DFT (r2SCAN) gives PdSbSe [P213] a Pd 4d PDOS at EF (states/eV/Pd atom) of 0.42, a Sb 5s PDOS at EF (states/eV/Sb atom) of 0.11, a Sb 5p PDOS at EF (states/eV/Sb atom) of 0.23 and a Se 4p PDOS at EF (states/eV/Se atom) of 0.44. r²SCAN+rVV10 predicts that cubic CaAuBi has a Ca 3d PDOS at EF (states/eV/Ca atom) of 0.041, an Au 5d PDOS at EF (states/eV/Au atom) of 0.011, a Bi 6s PDOS at EF (states/eV/Bi atom) of 0.017 and a Bi 6p PDOS at EF (states/eV/Bi atom) of 0.092. DFT (r2SCAN) predicts that MgPdGa [Pnma] has a Pd 4d PDOS at EF (states/eV/Pd atom) of 0.15, a Ga 4s PDOS at EF (states/eV/Ga atom) of 0.064 and a Ga 4p PDOS at EF (states/eV/Ga atom) of 0.44. DFT (r2SCAN) gives Ho5Ir4Si10 [P4/mbm] a Ho 5d PDOS at EF (states/eV/Ho atom) of 0.45, an Ir 5d PDOS at EF (states/eV/Ir atom) of 0.32 and a Si 3p PDOS at EF (states/eV/Si atom) of 0.23. DFT (r2SCAN) predicts that ordered SrPd2Sn0.5Si1.5 [P-4m2] has a Sr 4d PDOS at EF (states/eV/Sr atom) of 0.41, a Pd 4d PDOS at EF (states/eV/Pd atom) of 0.26, a Sn 5s PDOS at EF (states/eV/Sn atom) of 0.061, a Sn 5p PDOS at EF (states/eV/Sn atom) of 0.38 and a Si 3p PDOS at EF (states/eV/Si atom) of 0.53. DFT (r2SCAN) predicts that Sc2SnO [Pnma] has a Sc 3d PDOS at EF (states/eV/Sc atom) of 0.65, a Sn 5s PDOS at EF (states/eV/Sn atom) of 0.015, a Sn 5p PDOS at EF (states/eV/Sn atom) of 0.18 and an O 2p PDOS at EF (states/eV/O atom) of 0.037. DFT (r2SCAN) predicts that MgPt3Zn2 [Cmmm] has a Pt 5d PDOS at EF (states/eV/Pt atom) of 0.17 and a Zn 3d PDOS at EF (states/eV/Zn atom) of 0.008. DFT (r2SCAN) gives Mn2Rh [Pnma] a Mn 3d PDOS at EF (states/eV/Mn atom) of 0.24 and a Rh 4d PDOS at EF (states/eV/Rh atom) of 0.36.